First-principles data

wurtzite GaN [P63mc], vacancy of Ga next to interstitial F by HSE (remark: v_Ga–F_i can rearrange into a lower defect; another spin is within 0.1 eV) → total magnetic moment in charge state +1 1 μB
monoclinic HfO2 [P21/c], F on O's site next to a vacancy of Hf by r²SCAN (remark: the host may rearrange around F_O–v_Hf(-1)) → metastable double acceptor level (-1/-2) above E_v 0.98 eV